When H2S3O4Cl8 (#5) is calculated with r²SCAN+D4, the calculated band gap is 2.56 eV.

We ran r²SCAN+U on layered LiVO2 (#166) and found that its calculated band gap is 1.01 eV.

We ran hybrid DFT (HSE06) on KBiSCl2 (#11) and found that its calculated band gap is 2.46 eV.

We ran hybrid DFT (HSE06) on LiCdBi (#216) and found that its calculated band gap is 0.00 eV.

When VCl4 (vanadium(IV) chloride) (#10) is calculated with r²SCAN+U+rVV10, the calculated band gap is 1.24 eV.

We ran hybrid DFT (HSE06) on Sr3Al2As3P (C2) and found that its calculated band gap is 1.85 eV.

When LuCu5S4 (#11) is calculated with hybrid DFT (HSE06), the calculated band gap is 1.94 eV.

We ran DFT (r2SCAN) on LaRuP (#129) and found that its calculated band gap is 0.00 eV.

When Li5Cu3S4 (P-42m) is calculated with r²SCANh, the calculated band gap is 2.76 eV.

When KBiPd2O4 (#123) is calculated with hybrid DFT (HSE06), the calculated band gap is 0.31 eV.

When Ni2Zr3S6 (#146) is calculated with DD-r²SCANH with spin-orbit coupling, the calculated band gap is 0.46 eV.

When MgIn2Se4 (magnesium indium selenide) (#121) is calculated with hybrid DFT (HSE06), the calculated band gap is 1.99 eV.

We ran DFT (r2SCAN) on beta-SbO2 (C2/c) and found that its calculated band gap is 2.79 eV. Measurements on SbO2 (phase not stated) find an optical gap of 2.95 eV (UV spectroscopy).

We ran HSEsol on NaTl2SbCl6 (#225) and found that its calculated band gap is 3.54 eV.

We ran hybrid DFT (HSE06) on La5C2I9 (#2) and found that its calculated band gap is 0.84 eV.

We ran hybrid DFT (HSE06) on SrLaNI2 (#12) and found that its calculated band gap is 2.94 eV.

When SrHfF6 (P-31c) is calculated with hybrid DFT (HSE06), the calculated band gap is 9.14 eV.

When PbSO4 (Cmcm) is calculated with DD-r²SCANH with spin-orbit coupling, the calculated band gap is 6.73 eV.

When Ba2P2Se6 (barium hexaselenodiphosphate(IV)) (#14) is calculated with hybrid DFT (HSE06), the calculated band gap is 3.13 eV.

When RbCuCl4 (#15) is calculated with hybrid DFT (HSE06), the calculated band gap is 1.85 eV.

When Na3Fe4As4 (#99) is calculated with DFT (r2SCAN), the calculated band gap is 0.00 eV.

We ran an optimally tuned hybrid with spin-orbit coupling on Li2Te (dilithium telluride) (#194) and found that its calculated band gap is 3.31 eV.

When SiO2 (silicon(IV) oxide) (#140) is calculated with DFT-PBE, the calculated band gap is 4.83 eV. Experimentally, SiO2 (phase not stated) has a band gap of 9.0 eV (indirect).

When KSr2LaTe4 (P21/m) is calculated with hybrid DFT (HSE06), the calculated band gap is 1.30 eV.